First-principles data

BaAu2GeTe4 (space group I222) was studied in HSE06, where its volume equals 34 Å³ per atom.
Neutral V_Al in La3AlO (space group Pm-3m) (40-atom simulation cell, with respect to the elemental phases) was studied in r2SCAN+SOC, where its defect formation energy equals 2.9 eV.
Neutral V_Sr (12-fold site) in Sr3Zn2Sn2 (space group Immm) (simulation box of 35 atoms) was studied in r2SCAN, where its density of states within about 0.4 eV of the Fermi level equals 0.484 states/eV per atom.
Sc3Ga5N8 (space group I-4m2) was studied in MACE-MPA-0+D3(BJ) (machine-learned potential), where its energy of formation equals -1.0 eV per atom.
Within vdW-DF3-opt1, a (11-20)-oriented CdZn3Se2Te2 surface (space group R3m) (t_film = 4.2 Å) is found to have a computed band gap of 2.1 eV.
Within PBEsol, Co_Ir in LaCuIrGe2 (space group I-4m2) (on 1 of 5 sublattice sites) is found to have a substitution energy of 0.3 eV.
Within MACE-MPA-0 (machine-learned potential), Hf_Np in NaCl-type NpP (on 1 of 16 sublattice sites) is found to have a substitution energy of -0.9 eV.
Nb_Ge in MgGeP2 (space group I-42d) (on 1 of 8 sublattice sites) was studied in LDA+U, where its net spin moment of the cell equals 0.940 μB and its largest spin moment on one atom equals 0.514 μB.
a (101)-oriented Cr5Rh surface (space group P4/mmm) (t_film = 10.8 Å) was studied in PBEsol (remark: doubtful), where its surface energy equals 3.2 J/m².
Within HSE06, neutral V_S in Cs4SSe (space group R-3m) (24-atom simulation cell, with respect to the elemental phases) (remark: doubtful: it includes the strain energy of another functional's geometry) is found to have a defect formation energy of 3.9 eV.
a (100)-oriented YMnPdSi2 surface (space group I-4m2) (t_film = 4.0 Å) was studied in optB88-vdW, where its density of states within about 0.2 eV of the Fermi level equals 0.898 states/eV per atom and its largest spin moment on one atom equals 3.714 μB.
a (010)-oriented Ta3O7F surface (space group Cmmm) (t_film = 5.3 Å) was studied in LDA, where its ionization potential equals 6.1 eV.
Within PBEsol, Pt substituting for Co in Fe5CoSi2 (space group P-4m2) (1 in 4) is found to have a density of states within about 0.4 eV of the Fermi level of 0.674 states/eV per atom, a spin polarisation near the Fermi level of 14.47 %, a net spin moment of the cell of 37.21 μB and a largest spin moment on one atom of 2.599 μB.
Neutral V_Al (site 4 of 4) in MnAl5 (space group P21/m) (supercell size: 36 atoms, chemical potential limit: Al-rich) was studied in SevenNet-l3i5 (machine-learned potential) (remark: doubtful: it relaxed to a cell whose proportions differ from the given one's by over 8%), where its defect formation energy equals 1.3 eV.
Within r2SCAN+D3(BJ)-ATM, a neutral As vacancy in Mo2AsS2 (space group P-1) (30-atom cell) is found to have a density of states within about 0.4 eV of the Fermi level of 0.327 states/eV per atom.
Within BEEF-vdW, Hg_Al in Rh2O3(II)-type Al2O3 (on 1 of 16 sublattice sites) (remark: doubtful: the cell isn't fully relaxed) is found to have a net spin moment of the cell of 0.999 μB and a largest spin moment on one atom of 0.183 μB.